First-principles data

DFT (PBEsol) run on HfSn2Se6, Ta substituting for Hf in a sheet, 1 in 4 (remark: doubtful) finished: substitution energy = 1.12 eV
DFT-LDA run on VPdNi4 in F-43m, Au substituting for Pd, 1 in 4 (remark: doubtful: it includes the strain energy of another functional's geometry) finished: substitution energy = 0.22 eV
PET-OMat-S (machine-learned potential) run on In3Ga3As5Sb in Pmm2, #25, P_Sb, 1 out of 4 finished: substitution energy = -0.47 eV
DFT (PBEsol) run on Ba2ZnNAs in P21/m, #11, In_Zn, 1 out of 8 finished: substitution energy = 0.80 eV
MS-B86bl run on Co3NiSi8 in P4/mmm, Al substituting for Co (site 1 of 2), 1 in 12 (remark: doubtful: it includes the strain energy of another functional's geometry) finished: substitution energy = 3.09 eV
rMS-RPBEl run on La2Pt6PdB in R-3m, #166, Y_La, 1 out of 8 (remark: doubtful: it includes the strain energy of another functional's geometry) finished: substitution energy = 0.16 eV
r2SCAN+SOC run on ZrPtGa in P-62c, #190, Y_Zr, 1 out of 12 (remark: doubtful: it includes the strain energy of another functional's geometry) finished: substitution energy = -0.11 eV
PET-OMat-S (machine-learned potential) run on Re3SnS4Te4 in R3m, #160, P_S (next to 3 Re), 1 out of 16 finished: substitution energy = 0.81 eV
hybrid DFT (HSE06) run on La6Ir2PtNi in R3, Au substituting for Pt, 1 in 4 (remark: doubtful: it includes the strain energy of another functional's geometry) finished: substitution energy = 1.18 eV
BEEF-vdW run on cryolite-type Na3NiF6, O_F (site 2 of 3), 1 out of 24 (remark: doubtful: it includes the strain energy of another functional's geometry) finished: substitution energy = 2.90 eV
hybrid DFT (HSE06) run on MgCd2HgTe4 in I-42m, #121, Al_Hg, 1 out of 4 (remark: doubtful: it includes the strain energy of another functional's geometry) finished: substitution energy = 0.65 eV
SevenNet-l3i5 (machine-learned potential) run on AlB2-type TiB2 in P6/mmm, F substituting for B, 1 in 16 finished: substitution energy = 2.07 eV
MS1 run on chalcopyrite MgGeP2, Ag_Mg, 1 out of 10 (remark: doubtful: it includes the strain energy of another functional's geometry) finished: substitution energy = 2.33 eV
r2SCAN+D3(BJ)+SOC run on B1 YN, Sr_Y, 1 out of 27 (remark: doubtful: it includes the strain energy of another functional's geometry) finished: substitution energy = 3.77 eV
hybrid DFT (HSE06) run on La4AgZn2Al in R-3m, #166, Si_Al, 1 out of 4 finished: substitution energy = -0.43 eV
DFT (PBEsol) run on In2GaP3 in Pmm2, #25, Sb_P (site 4 of 4), 1 out of 12 finished: substitution energy = 0.79 eV